With r²SCAN+rVV10, we obtain for Tl2MgFCl3 (Immm, #71) a mean electron mass of 0.39 m_e.

With HSE, we obtain for Rb2AgNbO4 (I-42m, #121) a mean electron mass of 0.59 m_e.

Calculations on CI3F3Ge (C2/m) with HSE06+D3 yield a mean electron mass of 1.18 m_e.

Calculations on C7H4BrNSe (P21) with MS1 yield a mean electron mass of 2.36 m_e.

Calculations on CsSbTe2 (R3m, #160) (+1.2% shear deformation between [0001] and [11-20]) with HSE yield a mean electron mass of 0.16 m_e.

Calculations on Pb2Sn6Se7S (Cm, #8) ((010) biaxial strain, ε = -2%) with rev-vdW-DF2 (remark: doubtful) yield a mean electron mass of 0.19 m_e.

With GGA-PBEsol, we obtain for In2ZrI6 (R-3, #148) a mean electron mass of 1.43 m_e.

Calculations on C6H6F8O6 (C2/c, #15) (under 2 GPa) with rVV10 yield a mean electron mass of 2.94 m_e.

Calculations on InSeI (P3m1) with TASK yield a mean electron mass of 0.56 m_e.

With r²SCAN+rVV10, we obtain for ZrMo2O8 (P-3m1, #164) (-1% [11-20] uniaxial strain) (remark: doubtful) a mean electron mass of 0.88 m_e.

With WC, we obtain for PbNi2F6 (P-31m, #162) (remark: doubtful) a mean electron mass of 2.90 m_e.

With optB88-vdW, we obtain for Ge6H14O5 (C2, #5) (under 3 GPa) a mean electron mass of 0.80 m_e.

With r²SCAN+rVV10, we obtain for Mg2Zn5S7 (R3m, #160) a mean electron mass of 0.22 m_e.

With LDA+U, we obtain for Sr2ZrTiO6 (Fm-3m, #225) a mean electron mass of 0.56 m_e.

With GGA-PBEsol, we obtain for MgHCl (P63/mmc, #194) (under biaxial strain of +2.25% in the (11-20) plane, other dimensions fixed) a mean electron mass of 0.40 m_e.

With r²SCAN, we obtain for thoreaulite (Ta2SnO6) (under 10 GPa) (remark: doubtful) a mean electron mass of 1.67 m_e.